Computed values

When Ca2MgZnN (P4/mmm) is calculated with HSE12s (remark: doubtful: the cell and its end members may not have kept one structure), the mixing enthalpy with respect to Pm$\bar{3}$m Ca$_3$ZnN and Pm$\bar{3}$m Mg$_3$ZnN is 7.401 meV per atom.